Calculated properties

OH-terminated α-cristobalite SiO2(101) bearing 4.9 single Si–OH groups per square nanometer, C atom (in C11H24N3Zr; bonded to H, 2 C and Zr; one of 5 alike) of reacted ZrCp(NMe2)3 (turned into C11H24N3Zr (with H from the slab, on O)), areal coverage of 0.61 per square nanometer by PBEsol ΔSCF on r2SCAN+rVV10 geometries (remark: its lab check passed, but had no case like this; other products may be lower) -> carbon 1s ionisation energy referred to the adsorbate-free surface's vacuum level after calibration against a single measured line 290.40 eV